Simulation summary

When cubic Ta in Im-3m (at 600 K) is calculated with r2SCAN (remark: metallic, and in good metals electrons carry most of the heat; by r2SCAN, their part is 51 W/(m K) at 300 K; the lattice part leaves out scattering by electrons, so may be too high), the lattice thermal conductivity is 34 W/(m K), the isotopically pure lattice thermal conductivity is 34 W/(m K), the lattice thermal conductivity in 100 nm grains is 24 W/(m K), the lattice thermal diffusivity is 15 mm²/s, the isochoric heat capacity is 2.28 MJ/(m³ K) and the heat capacity weighted anharmonic linewidth percent of frequency is 0.59.

We ran r2SCAN+rVV10 on orthorhombic CoHoCsSe3 in Cmcm (at 600 K) and found that its lattice thermal conductivity is 0.81 W/(m K), its isotopically pure lattice thermal conductivity is 0.81 W/(m K), its lattice thermal conductivity in 100 nm grains is 0.70 W/(m K), its lattice thermal diffusivity is 0.57 mm²/s, its isochoric heat capacity is 1.42 MJ/(m³ K) and its heat capacity weighted anharmonic linewidth percent of frequency is 4.0.

We ran r2SCAN+rVV10 on NbS2Br2 in C2/m (at 300 K) and found that its lattice thermal conductivity (a) is 5.7 W/(m K), its lattice thermal conductivity (b) is 7.8 W/(m K) and its lattice thermal conductivity (c) is 1.5 W/(m K).

We ran r2SCAN on RbLa2NbO6 in C2/m (at 600 K) and found that its lattice thermal conductivity (a) is 1.9 W/(m K), its lattice thermal conductivity (b) is 2.4 W/(m K) and its lattice thermal conductivity (c) is 1.6 W/(m K).

When monoclinic MnH2P2O7 in C2/c (at 300 K) is calculated with r2SCAN+U, the lattice thermal conductivity is 2.7 W/(m K), the isotopically pure lattice thermal conductivity is 2.7 W/(m K), the lattice thermal conductivity in 100 nm grains is 2.2 W/(m K), the lattice thermal diffusivity is 1.2 mm²/s, the isochoric heat capacity is 2.18 MJ/(m³ K) and the heat capacity weighted anharmonic linewidth percent of frequency is 2.8.

When CuSeO4 in C2/c (at 600 K) is calculated with r2SCAN, the lattice thermal conductivity is 2.7 W/(m K), the isotopically pure lattice thermal conductivity is 2.7 W/(m K), the lattice thermal conductivity in 100 nm grains is 2.2 W/(m K), the lattice thermal diffusivity is 1.0 mm²/s, the isochoric heat capacity is 2.62 MJ/(m³ K) and the heat capacity weighted anharmonic linewidth percent of frequency is 5.9.

We ran r2SCAN+rVV10 on orthorhombic Sr5Si2P6 in Pbam (at 600 K) and found that its lattice thermal conductivity (a) is 1.3 W/(m K), its lattice thermal conductivity (b) is 1.1 W/(m K) and its lattice thermal conductivity (c) is 2.7 W/(m K).

When K3Cu2O4 in Cmcm (at 600 K) is calculated with r2SCAN, the lattice thermal conductivity (a) is 1.3 W/(m K), the lattice thermal conductivity (b) is 0.84 W/(m K) and the lattice thermal conductivity (c) is 2.1 W/(m K).